Crystal & Space group & Case & Functional & Bulk modulus B$_0$ [GPa] \\
\hline
Lu4FeMg3 & P4/mmm & - & PET-OMat-S (machine-learned potential) & 48 \\
Cs$_2$CdPbO$_4$ & P1 & - & MACE-MPA-0 (machine-learned potential) & 65 \\
palladium monosilicide (PdSi) & P6$_3$/mmc & at 3 GPa & PBEsol & 181 \\
Mn$_2$Li$_5$Ga & Pbam & - & PET-OMat-S (machine-learned potential) & 27 \\